V_O–N complex near the a-SiO₂/a-InGaZnO₄ interface, 2.2 Å into the amorphous InGaZnO4 from interface 1 by r2SCAN (remark: one site in one model; a metastable level in HSE06; the glass itself may hold the carrier; the same calculation in HSE06 missed its lab check) -> transition level above valence band of amorphous InGaZnO4 (0/-1) 0.88 eV
an O vacancy near the interface of amorphous HfO2 on amorphous InGaZnO4, 2.4 Å into the amorphous InGaZnO4 from interface 1, at a site bonded to 1 Ga + 2 In + 1 Zn by r2SCAN (remark: one site in one model; one charge is only metastable; the glass itself may hold the carrier; includes a wider rearrangement of the stack; the same calculation in HSE06 missed its lab check) -> transition level above valence band of amorphous InGaZnO4 (+1/0) 1.53 eV
O vacancy with added SH near the interface of amorphous Al₂O₃ on amorphous InGaZnO₄, 0.6 Å into the amorphous Al2O3 from interface 1 by TASK (remark: one site in one model; one charge is only metastable; the glass itself may hold the carrier; the passivant doesn't stay bonded at the defect; includes a wider rearrangement of the stack; the same calculation in HSE06 missed its lab check) -> transition level above valence band of amorphous InGaZnO4 (+2/+1) -0.23 eV